Computed values

| Crystal | Functional | Stacking-fault formation energy per unit area in the pure metal [mJ/m²] | Volume change per solute atom [Å³] |
|---|---|---|---|
| dilute alloy of Zr in Cu | r2SCAN | 51.1 | 11.8 |
| dilute alloy of Ti in Cu | r2SCAN | 51.1 | 5.16 |